Calculated properties

crystal; space group; case; method; remark; result; measured
amorphous gallium zinc oxide with an atomic Ga:Zn ratio of 1:1; -; "Zn atom (bonded to 4 O; 2.53 Å from the defect) (the higher in shift of 2 such) at an O vacancy holding two H (charge +2; as one H on metal and a hydroxyl; the missing O was bonded to 1 Ga and 2 Zn; nearest metals Ga at 1.7 Å, Zn at 2.1 Å, Zn at 2.1 Å, Zn at 2.9 Å and Zn at 3.8 Å)"; r2SCAN meta-GGA; "not checked against measurements; a learned potential made the glass; without the cell's charged background, about 0.2 eV higher per unit of positive charge; with the core hole its sign may differ"; "ΔEB(Zn 1s, initial state) with respect to the pristine-film Zn average 0.53 eV; defect-induced initial-state shift in the Zn 1s binding energy of the same atom 0.62 eV"; -
free-electron attachment to vapor-phase TaF5(OH2) releasing one fluorine atom and leaving TaF4(OH2)⁻ as a loosely bound adduct of its fragments; -; -; CCSD(T)//ωB97X-D3(BJ); not checked against measurements; thermodynamic energy threshold E_thr at 0 K 4.46 eV; -
SnF4(001); -; reaction Sn(OH)4* → Sn vacancy + Sn(OH)4(g) at a top Sn atom (originally bonded to 6 F), 1.65 nm² cell; ωB97M-V//r2SCAN+rVV10; "not checked against measurements; a state is an ion pair, not a neutral adsorbed molecule"; desorption energy (E_des) of the etch product 5.52 eV; -
gaseous As(NEtMe)2(OH)⁻; -; doublet, anion of: bis(ethylmethylamino)(hydroxy)arsine; ωB97X-D3(BJ); the ion is at best metastable; zero-point energy 6.324 eV; -
t-phase ZrO2 (space group P42/nmc) with 12.5 cation% La and 6.25 cation% Mo; -; zero external stress, random alloy modelled by one Zr26La4Mo2O64 SQS; DFT-LDA; "not checked against measurements; the tetragonal cell is distorted, and is tetragonal only on average"; computed bandgap energy (counting any defect levels) 2.30 eV; -
Al(111) (clean surface); -; "O atom (in O3Ru; bonded to Ru) of reacted RuO4 (split into O3Ru (on Al) and O (on Al)), 0.91 nm⁻² coverage"; RPBE ΔSCF on r2SCAN+rVV10 geometries; "not checked against measurements; other products may be lower"; O 1s binding energy shift relative to O bonded to Ru in gas-phase RuO4 (work function of the adsorbate-free surface added) -5.70 eV; -
hexagonal VN; P-6m2, No. 187; Ir solute, Δμi ≤ 0 and vacancy E_f ≥ 0 as the only bounds on the rich limits, no limits from other compounds; r2SCAN meta-GGA; "this method missed its lab check; may not be converged with the cell's size; this route is in doubt"; "equilibrium activation energy for diffusion by the N vacancy mechanism, relative to its most stable site (V-rich limit) 5.49 eV; Q (V_N mechanism, equilibrium, N-rich, from the most stable site) 13.61 eV"; -
cubic MgO; Fm-3m, No. 225; Pt_{Mg}, total spin moment of 1 μB in the -1 charge state and 0 μB in the -2 charge state; HISS; such values missed their lab check; "relaxation energy in charge state -1, from the equilibrium geometry of charge state -2 2.54 eV; relaxation energy in charge state -2, from the equilibrium geometry of charge state -1 2.17 eV"; -
cubic Ni; Fm-3m, No. 225; (354) surface, stepped surface with (111) terraces, unreconstructed; LDA on rescaled PBEsol geometries; not checked against measurements; work function Φ 5.23 eV; Ni (fcc, Fm-3m): work function 5.15 eV
reaction MoO2(acac)2* → MoO(acac)2* + O* on Mo(321) precovered with 1.2 acac per nm²; -; 1.67 nm² cell, acac: acetylacetonate; optB88-vdW//rev-vdW-DF2; "the same calculation in rev-vdW-DF2 missed its lab check on clean surfaces' barriers; the saddle has no imaginary mode on a rigid slab; the clean surface was searched harder than the layer; it binds differently on the clean surface"; change in apparent activation energy relative to the clean surface, both measured from the gas phase 0.41 eV; -
wurtzite AlN; P63mc, No. 186; N_{i}-Sc_{Al}, charge +1, Cs symmetry, local vibrational mode: the only one, mainly a stretch of N-N; r2SCAN meta-GGA; -; "harmonic frequency 1590 cm⁻¹; harmonic frequency ω with nitrogen-15 substituted for the defect's nitrogen-14 atom 1561 cm⁻¹; harmonic frequency with ¹⁵N substituted for ¹⁴N at an N site 1.26 Å from the defect N atom 1566 cm⁻¹"; -
HfO2/SiO2 (IL)/Si(110); -; "Hf atom (bonded to 6 O at 1.96 to 2.16 Å; 5.5 Å from the defect's centre; 1.4 Å into the amorphous HfO2 from the SiO2/HfO2 interface nearest the channel's lower face) at interstitial H (charge +1; 1.5 Å into the amorphous SiO2 from the Si/SiO2 interface at the channel's lower face) in a stack"; HSE06 ΔSCF; "atoms' shifts narrowly missed their lab check; one small model of the interface; without the defect, a final state kept from drawing electrons into an empty level; a final state kept from drawing electrons into an empty level; the frozen core made Hf's shifts 21% too large in test molecules"; Hf 4f core-level shift (CLS) referenced to the same atom in the defect-free cell 0.13 eV; -
Si0.5Ge0.5(100)-(2×1), with one H on each dimer atom; -; etch step (*Ge)2(*SiH)Ge• + HCl(g) → (*Ge)2(*SiH)GeCl + H(g) (the dangling bond taking Cl from HCl), 1.22 nm² cell; RPBE//r2SCAN+rVV10; "not checked against measurements; one random arrangement of the alloy"; "energy change on adsorption of the intact reactant (negative if bound) 0.08 eV; reaction energy from separated reactants to separated products 1.04 eV; energy change on forming the adsorbed products from the separated reactants 1.08 eV; desorption energy of the gas-phase product -0.04 eV"; -
In2O3 in the amorphous phase; -; "O atom (neighbours In at 2.08 Å (which has 5 O), In at 2.18 Å (5 O), In at 2.19 Å (5 O), In at 2.27 Å (5 O); 2.58 Å from the defect) at an O vacancy holding one H (charge +1; as H on metal; the missing O was bonded to 4 In; nearest metals In at 1.9 Å, In at 2.2 Å, In at 2.2 Å, In at 2.7 Å and In at 3.4 Å)"; r2SCAN ΔSCF; "not checked against measurements; a learned potential made the glass; without the cell's charged background, about 0.2 eV higher per unit of positive charge"; EB(O 1s) − ⟨EB(O 1s, defect-free film)⟩ 0.72 eV; -
the gas-phase ligand exchange Co(CH2CHCH2)(CO)3 + AlH(CH3)2 → CoH(CO)3 + Al(CH2CHCH2)(CH3)2; -; -; ωB97X-D3(BJ); -; "ΔSr(T = 298 K, P = 1 bar) 20.4 J/(mol K); ZPE contribution to the enthalpy of reaction -2.3 kJ/mol"; -
bond-switching model of amorphous SiO2 at normal density; -; reaction Si-O + HBr → Si-Br + H-O of one molecule with one Si-O bond, one 1.61 Å bond taken as typical, in a 146° Si–O–Si linkage with 4 O on the attacked Si and 2 Si on the leaving-group O, once the product has formed; r2SCAN+rVV10; "the glass is a bond-switching model; the attacked bond doesn't fully break"; "distance between the attacked Si and the leaving O 2.09 Å; d(Si–Br) between the attacked atom and the Br from the molecule 2.24 Å; distance d(Br–H) between the molecule's Br and the H being transferred 3.63 Å; d(O_leaving–H_transferred) 0.97 Å"; -
cubic SrTiO3 (Pm-3m) with Nb/(Nb+Ti) = 12.5% (2.1×10²¹ cm⁻³); -; periodic dopants in the neutral charge state, lattice vectors of the r2SCAN-relaxed undoped host, spin-orbit effects omitted; r2SCAN meta-GGA; "the same calculation in HSE06 missed its lab check; forms that distort the whole host were lower"; "Fermi level position with respect to the valence band edge (EF − Ev) 2.688 eV; electron effective mass from the plasma frequency 0.744 m0; ħω_p 1.97 eV"; -
zinc-blende InP; -; V_{In}-N_{P}, charge -2, spin 1/2, about Cs symmetry, nucleus: P with 4 In at 2.56 to 2.58 Å, 4.06 Å from the atom with the most spin, mean of 2 alike; PBEsol on HSE06 geometries; "the isotropic part lacks core polarization; in a test radical the isotropic part was over 25% off the all-electron value"; "isotropic ³¹P hyperfine coupling constant 32.4 MHz; ³¹P anisotropic hyperfine coupling constant b (A∥ = a + 2b) 16.5 MHz"; -
reaction Ru(MeCp)2* + O* → Ru(cyclo[C(CH2)CHCHCHCH])(MeCp)* + OH* on Ru(0001) precovered with 7.5 O per nm²; -; 1.59 nm² surface supercell; r2SCAN+rVV10//rev-vdW-DF2; "the same calculation in rev-vdW-DF2 missed its lab check on clean surfaces' barriers; the clean surface's cell may differ in width"; change in apparent activation energy relative to the clean surface, both measured from the gas phase 0.98 eV; -
shorted PbTiO3-based FeCAP (P4mm phase, (001) orientation) with Cu(001) electrodes; -; film of 16 cation layers, bottom termination TiO2, top termination PbO, face-centred cubic Cu electrodes matched to the film lattice, ideal abrupt interfaces, single-domain, P directed away from the bottom interface; LDA on r2SCAN+rVV10 geometries; "not checked against measurements; the electrode is strained by up to 8.7%; a band edge is near the Fermi level in r2SCAN+rVV10, so carriers may spill into the film"; out-of-plane electric field E_film (negative if opposed to the polarization P) -2.2 MV/cm; -
N vacancy decorated with 2 F atoms in the interfacial region of Al2O3 on Al0.25Ga0.75N(0001); -; in the Al0.25Ga0.75N, 1.5 Å away from interface 1 with Al2O3, gallium face (0001); HSE06 hybrid DFT; "one site in one model; a metastable level; includes a wider rearrangement of the stack; this method missed its lab check"; "Fermi level position above the Al0.25Ga0.75N VBM where the stable charge state changes between +1 and 0 3.47 eV; Fermi level position above the Al0.25Ga0.75N VBM where the stable charge state changes between 0 and -1 2.60 eV"; -
tetragonal Al2SbAs; P-4m2, No. 115; Mo_{i}, ordered phase of the alloy; r2SCAN+rVV10 with HSE06 band edges; a lower state may be missing; "ZPL (h⁺ capture at q = 0) 0.84 eV; lattice reorganization energy λ (h⁺ capture, initial q = 0) 0.09 eV; emission bandwidth at 300 K for hole capture by a center of charge 0 0.16 eV"; -
monoclinic Ni3Sn4; C2/m, No. 12; monocrystalline, zero surface specularity, mean over crystallographic orientations; r2SCAN + a Boltzmann size-effect model; "not checked against measurements; its bulk resistivity comes from a calculation that missed its lab check"; "ρ(295 K) of a square wire, w = h = 5 nm 49.2 uOhm cm; ρ(295 K) of a square wire, w = h = 10 nm 32.2 uOhm cm; ρ(295 K) of a square wire, w = h = 20 nm 23.5 uOhm cm; ρ(295 K) of a square wire, w = h = 50 nm 18.4 uOhm cm"; -
free-standing (010) slab of polar orthorhombic (Pca21) Hf0.5Zr0.5O2 with 6 cation layers; -; 3 H2O adsorbed for every 27 Å² of each face, alternately stacked Hf and Zr planes, polar direction parallel to c; one-shot HSE06 on r2SCAN+rVV10 orbitals and geometries; "not checked against measurements; some molecules are loosely bound and turn easily; sensitive to the arrangement of H; the k-mesh can miss a band edge"; "E_vac − E_VBM at the surface with the higher E_vac 7.22 eV; IE (lower-E_vac face) 7.17 eV; electron affinity χ on the side with the higher vacuum level 1.38 eV; χ (surface with lower E_vac) 1.32 eV"; -